Computed values

Crystal & Space group & Method & Modulus of rigidity [GPa] & E [GPa] \\
\hline
Ni(SCN)2 & C2/m & r2SCAN+rVV10 & 16 & 42 \\